DFT results

Within r2SCAN, phosphorus-site germanium in zinc-blende InP (F-43m) (defect charge of -1) is found to have a Ge–In interatomic distance (4 closest In neighbours) of 2.57 Å and a Ge–In stretching force constant for the 4 nearest In neighbors of 7.2 eV/Å².